Calculated properties

Formula	Case	Theory	Remark	Result
AlF2I* on Al/Ir-terminated IrAl(110)	-	detailed balance with unit sticking on RPBE//rev-vdW-DF2	the same calculation in rev-vdW-DF2 missed its lab check on binding energies; a pose with a barely broken bond is lower; some starts fell apart, so it may be short-lived	log10 of the desorption rate constant in s⁻¹ (200 °C) 0.0; log10 of the desorption rate constant in s⁻¹ (300 °C) 3.0; log10 of the desorption rate constant in s⁻¹ (400 °C) 5.0
BiCl3 on the hydroxylated (0001) face of alpha-phase Al2O3 bearing 15.3 bridging OH nm⁻²	0.73 intact molecules per nm²	r²SCAN+rVV10	not checked against measurements	adsorption energy (negative if bound) -1.98 eV